Simulation summary

When tetragonal Co₃Ta (100) [#139] (3.6-Å-thick slab) is calculated with BEEF-vdW, the electron work function is 4.4 eV.
When tetragonal NiPt₂Co (100) [#139] (9.4-Å-thick slab) is calculated with hybrid DFT (HSE06) (remark: doubtful: the cells may be in different spin or electronic states, so their differences needn't come from the stated change), the net magnetization is 1.1 μB per atom.
We ran DFT (r2SCAN) on tetragonal Li₄Rb₄SeSTe₂ [#107] and found that its K_0 is 22 GPa.
We ran PET-OMat-S (machine-learned potential) on orthorhombic Al₃InAs₂P₂ [#25] and found that its mean atomic volume is 23 Å³ per atom.
When the (110) surface of V4WIr5 [P4/mmm] (7.7 Å film) is calculated with DFT (r2SCAN), the average nearest-neighbor distance ⟨d_NN⟩ is 2.577 Å, the height difference between the highest and lowest nuclei in the film is 5.750 Å and the shortest interatomic distance is 2.543 Å.
When AgIr2Cu21 [P2/m] is calculated with hybrid DFT (HSE06), the electronic density of states near the Fermi level (within about 0.4 eV) is 0.319 states/eV per atom and the enthalpy of mixing ΔH_mix from the Pmmm end members AgCu₇ and IrCu₇ is 10.72 meV/atom.
We ran r²SCAN+D3(BJ)-ATM+SOC on tetragonal Nb₅Ta₄Hf (101) [#123] (12.9-Å-thick slab) and found that its electronic density of states near the Fermi level (within about 0.2 eV) is 1.148 states/eV per atom.
We ran optB86b-vdW on Cl_O (next to 1 Ga and 1 Si) in langasite-type Ca₃Ga₃Si₂TaO₁₄ (1 of 28 replaced) (remark: doubtful: it includes the strain energy of another functional's geometry) and found that its energy of substitution is 4.7 eV.